Computed values

r²SCAN predicts that CdZn3Hg2S5Se (space group Cm) (under biaxial strain of +1.2% in the (001) plane) has an energy difference ΔE with respect to the unstrained lattice of 2.297 meV/atom and an average in-plane normal stress (+ tensile, − compressive) of 1.326 GPa.